{"compound": "rubidium thallium tin fluoride (RbTlSnF6)", "space_group": "P3m1", "system": "(11-20) surface, 6.2 Å thick film", "method": "GGA-PBE", "average nearest-neighbor distance [Å]": 2.139, "film thickness t from the outermost nuclear positions [Å]": 4.418, "minimum interatomic distance [Å]": 1.982}
{"compound": "4H-PbI2", "system": "2D sheet, 2-layer stack", "method": "r²SCAN+D3(BJ)", "average nearest-neighbor distance [Å]": 3.244, "thickness between the outermost atoms [Å]": 10.86, "average interlayer distance d [Å]": 7.105}